Task: estimate the HSE06 result for CuSbS (space group Pnma).
Answer: theoretical Eg 0.62 eV

Task: estimate the HSE06 result for BaZnS2 (space group Pnma).
Answer: theoretical Eg 2.79 eV